Simulation summary

At the r2SCAN level, rhombohedral In$_2$Pd$_2$Ti$_3$ (space group R$\bar{3}$m, No. 166) shows a quadrupole coupling size (In) of 200 MHz and a highest NQR line (In) of 33.4 MHz. At the r2SCAN level, tetragonal Ni$_5$HfAs (space group P4/mmm, No. 123) shows a quadrupole coupling size (As) of 62.1 MHz and a highest NQR line (As) of 31.0 MHz. According to r2SCAN, tetragonal Rh$_{14}$NiMn (space group P4/mmm, No. 123) has a quadrupole coupling size (Ni) of 2.64 MHz and a highest NQR line (Ni) of 1.32 MHz. At the r2SCAN+rVV10 level, orthorhombic HgClO$_4$H (space group Pbcm, No. 57) shows a quadrupole coupling size (Cl) of 56.9 MHz and a highest NQR line (Cl) of 28.5 MHz. At the r2SCAN+rVV10 level, LaIrSb2 (space group Cmmm) shows a quadrupole coupling size (Sb) of 355 MHz and a highest NQR line (Sb) of 105 MHz. At the r2SCAN+U level, trigonal Ni$_2$BaRb$_3$F$_9$ (space group P$\bar{3}$m1, No. 164) shows a quadrupole coupling size (Ni) of 0.520 MHz and a highest NQR line (Ni) of 0.260 MHz. According to r2SCAN, Ca2Rh4SbAs3 (space group P-4m2) has a quadrupole coupling size (Sb) of 272 MHz and a highest NQR line (Sb) of 81.7 MHz. At the r2SCAN level, melilite-type Be$_2$LiNa$_2$F$_7$ shows a quadrupole coupling size (Li) of 0.028 MHz, a highest NQR line (Li) of 0.014 MHz, a field gradient Vzz (Be) of 0.36 ×10²¹ V/m², a field gradient's asymmetry (Be) of 0.57, a quadrupole coupling size (Be) of 0.455 MHz and a highest NQR line (Be) of 0.239 MHz. At the r2SCAN+rVV10 level, BaCoZnP (space group P4/nmm) shows a quadrupole coupling size (Co) of 17.7 MHz, a highest NQR line (Co) of 3.80 MHz, a field gradient Vzz (Zn) of 2.51 ×10²¹ V/m², a field gradient's asymmetry (Zn) of 0.00, a quadrupole coupling size (Zn) of 7.42 MHz and a highest NQR line (Zn) of 2.23 MHz. At the r2SCAN+U level, monoclinic CuLu$_2$B$_4$O$_{10}$ (space group P2$_1$/c, No. 14) shows a quadrupole coupling size (Cu) of 93.0 MHz and a highest NQR line (Cu) of 48.5 MHz. At the r2SCAN level, hexagonal Bi$_2$MnZr$_3$Hf$_3$ (space group P$\bar{6}$2m, No. 189) shows a quadrupole coupling size (Zr) of 13.0 MHz, a highest NQR line (Zr) of 3.78 MHz, a field gradient Vzz (Mn) of 2.77 ×10²¹ V/m², a field gradient's asymmetry (Mn) of 0.05, a quadrupole coupling size (Mn) of 22.1 MHz and a highest NQR line (Mn) of 6.64 MHz. At the r2SCAN level, Ba2Pd3Au (space group R-3m) shows a quadrupole coupling size (Pd) of 196 MHz and a highest NQR line (Pd) of 58.7 MHz.